DFT results

We ran PBEsol+SOC on CuHfF6 [R-3, rhombohedral] and found that its DOS within ~0.2 eV of EF is 0.525 states/eV per atom, its largest atomic spin magnetic moment is 0.773 Bohr magnetons and its maximum absolute local orbital moment is 0.124 Bohr magnetons.
We ran DFT-PBEsol on Lu4ZrAg5 [P4/mmm] (+3.6% shear strain between [001] and [110]) and found that its DOS within ~0.2 eV of EF is 0.777 states/eV per atom, its E_strained − E_unstrained is 3.670 meV atom⁻¹ and its shear component of the stress tensor is 1.603 GPa.
We ran DFT-PBEsol on VPt3Zn2 [P4/mmm, tetragonal] (under biaxial strain of +1.6% in the (001) plane) and found that its DOS within ~0.2 eV of EF is 0.534 states/eV per atom, its E_strained − E_unstrained is 6.111 meV atom⁻¹ and its average in-plane normal stress (+ tensile, − compressive) is 4.298 GPa.
When Cu5PtNi2 [I4/mmm, tetragonal] is calculated with vdW-DF3-opt1, the DOS within ~0.2 eV of EF is 0.764 states/eV per atom.
When Ru3Ge4 [C2/m] is calculated with DFT-PBEsol, the DOS within ~0.2 eV of EF is 0.607 states/eV per atom.
We ran AM05 on NbTe [P63/mmc] and found that its DOS within ~0.2 eV of EF is 0.745 states/eV per atom, its mean carrier speed at the Fermi energy is 4.459 10⁵ m/s, its Hill shear modulus is 65.05 GPa, its aggregate Young's modulus Y (VRH) is 167.2 GPa, its C11 is 163.6 GPa and its C12 is 82.47 GPa.
We ran hybrid DFT (HSE06) on ScRuCuSn [F-43m, cubic] (keeping the ScCoCuSn lattice) and found that its DOS within ~0.2 eV of EF is 0.485 states/eV per atom and its mean carrier speed at the Fermi energy is 5.963 10⁵ m/s.
We ran DFT (LDA) on ZrMo2Se4Te2 [Cm, monoclinic] (under biaxial strain of +1.5% in the (010) plane) and found that its DOS within ~0.2 eV of EF is 0.487 states/eV per atom.
We ran DFT-PBEsol on Co2Cu2NiAg [Amm2, orthorhombic] and found that its DOS within ~0.2 eV of EF is 1.233 states/eV per atom, its spin polarization near the Fermi level is -72.43 % and its largest atomic spin magnetic moment is 1.710 Bohr magnetons.
When HfV2Te4 [C2/m] is calculated with DFT-PBEsol (remark: not the ground state), the DOS within ~0.2 eV of EF is 0.739 states/eV per atom, the spin polarization near the Fermi level is 55.59 % and the largest atomic spin magnetic moment is 1.921 Bohr magnetons.
We ran LAK on ZrSi [Cmmm, orthorhombic] and found that its DOS within ~0.2 eV of EF is 0.387 states/eV per atom and its mean carrier speed at the Fermi energy is 5.042 10⁵ m/s.
When HfNbS3Te [P3m1, trigonal] (+0.75% axial strain in the [1-100] direction) is calculated with vdW-DF-cx (remark: doubtful), the DOS within ~0.2 eV of EF is 0.549 states/eV per atom.